monoclinic Rb₂NpSbTe₄ in P2/m, #10 by r2SCAN+rVV10 shifted to the HSE06 gap -> n_∞ 2.87, ε_∞ 8.22, index of refraction at 589 nm 3.49, optical anisotropy Δn in the long-wavelength limit 0.333, birefringence Δn at 589 nm 0.696, direct optical absorption onset E_onset at 1 μm⁻¹ 2.01 eV
rhombohedral K₂Nd₂IrO₇ in R3̄c, #167 by r2SCAN shifted to the HSE06 gap -> n_∞ 2.25, ε_∞ 5.06, index of refraction at 589 nm 2.76, optical anisotropy Δn in the long-wavelength limit 0.083, birefringence Δn at 589 nm 0.187, direct optical absorption onset E_onset at 1 μm⁻¹ 2.13 eV
triclinic TlHg₂MnCl₈ in P1̄, #2 by r2SCAN+U+rVV10 shifted to the HSE06 gap -> n_∞ 2.06, ε_∞ 4.25, index of refraction at 589 nm 2.20, optical anisotropy Δn in the long-wavelength limit 0.191, birefringence Δn at 589 nm 0.275, direct optical absorption onset E_onset at 1 μm⁻¹ 2.32 eV
Fr2MgH4 in I4/mmm by r2SCAN shifted to the HSE06 gap -> n_∞ 1.89, ε_∞ 3.59, index of refraction at 589 nm 1.96, optical anisotropy Δn in the long-wavelength limit 0.022, birefringence Δn at 589 nm 0.025, V-number 20
orthorhombic Y₅O₄F₇ in Aea2, #41 by r2SCAN shifted to the HSE06 gap -> n_∞ 1.72, ε_∞ 2.96, index of refraction at 589 nm 1.74, optical anisotropy Δn in the long-wavelength limit 0.033, birefringence Δn at 589 nm 0.035, V-number 63
monoclinic C₁₀H₃Cl₆NO in P2₁, #4 by r2SCAN+rVV10 shifted to the HSE06 gap -> n_∞ 1.79, ε_∞ 3.21, index of refraction at 589 nm 1.84, optical anisotropy Δn in the long-wavelength limit 0.252, birefringence Δn at 589 nm 0.281, V-number 24
triclinic C₃₂H₃₄N₂O₂S₂ in P1̄, #2 by r2SCAN+rVV10 shifted to the HSE06 gap -> n_∞ 2.06, ε_∞ 4.25, index of refraction at 589 nm 1.78, optical anisotropy Δn in the long-wavelength limit 0.948, birefringence Δn at 589 nm 0.794, direct optical absorption onset E_onset at 1 μm⁻¹ 1.51 eV
monoclinic LaY₂In₃Te₆ in C2/m, #12 by r2SCAN+rVV10 shifted to the HSE06 gap -> n_∞ 3.16, ε_∞ 9.98, index of refraction at 589 nm 3.85, optical anisotropy Δn in the long-wavelength limit 0.171, birefringence Δn at 589 nm 0.436, direct optical absorption onset E_onset at 1 μm⁻¹ 1.84 eV
trigonal KTlCdBr₆ in P312, #149 by r2SCAN+rVV10 shifted to the HSE06 gap -> n_∞ 1.95, ε_∞ 3.79, index of refraction at 589 nm 2.05, optical anisotropy Δn in the long-wavelength limit 0.027, birefringence Δn at 589 nm 0.039, direct optical absorption onset E_onset at 1 μm⁻¹ 2.75 eV
ZnCoFe4O8 in R3m by r2SCAN+U shifted to the HSE06 gap -> n_∞ 2.22, ε_∞ 4.91, index of refraction at 589 nm 2.34, optical anisotropy Δn in the long-wavelength limit 0.047, birefringence Δn at 589 nm 0.060, direct optical absorption onset E_onset at 1 μm⁻¹ 2.93 eV
monoclinic BaSrSiO₄ in P2₁/m, #11 by r2SCAN shifted to the HSE06 gap -> n_∞ 1.73, ε_∞ 2.98, index of refraction at 589 nm 1.75, optical anisotropy Δn in the long-wavelength limit 0.029, birefringence Δn at 589 nm 0.030, V-number 56
tetragonal ScSnTaO₆ in P4₂nm, #102 by r2SCAN shifted to the HSE06 gap -> n_∞ 2.04, ε_∞ 4.17, index of refraction at 589 nm 2.08, optical anisotropy Δn in the long-wavelength limit 0.108, birefringence Δn at 589 nm 0.113, V-number 34
orthorhombic BiPS₄ in Ibca, #73 by r2SCAN+rVV10 shifted to the HSE06 gap -> n_∞ 2.77, ε_∞ 7.65, index of refraction at 589 nm 3.06, optical anisotropy Δn in the long-wavelength limit 0.028, birefringence Δn at 589 nm 0.062, direct optical absorption onset E_onset at 1 μm⁻¹ 2.45 eV
monoclinic K₃MnCl₆ in P2₁/c, #14 by r2SCAN+U+rVV10 shifted to the HSE06 gap -> n_∞ 1.72, ε_∞ 2.96, index of refraction at 589 nm 1.78, optical anisotropy Δn in the long-wavelength limit 0.093, birefringence Δn at 589 nm 0.143, direct optical absorption onset E_onset at 1 μm⁻¹ 1.92 eV
rhombohedral CsLi₂PuBr₆ in R3, #146 by r2SCAN+rVV10 shifted to the HSE06 gap -> n_∞ 1.76, ε_∞ 3.08, index of refraction at 589 nm 1.78, optical anisotropy Δn in the long-wavelength limit 0.010, birefringence Δn at 589 nm 0.011, V-number 41
V(PO4)F in P-1 by r2SCAN+U shifted to the HSE06 gap -> n_∞ 1.98, ε_∞ 3.92, index of refraction at 589 nm 2.07, optical anisotropy Δn in the long-wavelength limit 0.264, birefringence Δn at 589 nm 0.322, direct optical absorption onset E_onset at 1 μm⁻¹ 2.60 eV